We ran HSE03 on the Ba-Ni compound BaNi (P6_3/mmc, No. 194) and found that its computed energy gap is 0.00 eV.